At the hybrid DFT (HSE06) level, monoclinic C2H3ClCu2N4S [C2/c, monoclinic] shows a computed band gap of 3.82 eV.
According to DFT (r2SCAN), orthorhombic NiC2N4H2 [Pnnm, orthorhombic] has a computed band gap of 2.13 eV.